Computed values

crystal & symmetry & experiment & method & linear birefringence & refractive index (RI) \\
\hline
tetragonal Tl$_{2}$BeSiTe$_{4}$ & #121 & - & r2SCAN, of the electrons alone & 0.076 & 3.312 \\
Tl₂HgSnTe₄ & I4̄2m & - & r2SCAN, of the electrons alone & 0.295 & 3.706 \\
rhombohedral Ba$_{2}$SbI & #166 & - & r2SCAN, of the electrons alone, at long wavelengths & 0.196 & 2.441 \\
trigonal K$_{2}$GeF$_{6}$ & #164 & refractive index 1.383 (single crystal, at 589 nm, in the basal plane) & r2SCAN, of the electrons alone, at long wavelengths & 0.012 & 1.434 \\
orthorhombic K$_{2}$PbO$_{3}$ & #36 & - & HSE06, of the electrons alone, at long wavelengths & 0.236 & 1.779 \\
rhombohedral Ca$_{2}$BiCl & #166 & - & r2SCAN, of the electrons alone, at long wavelengths & 0.312 & 2.577 \\
rhombohedral Ba$_{2}$SbCl & #166 & - & r2SCAN, of the electrons alone, at long wavelengths & 0.228 & 2.482 \\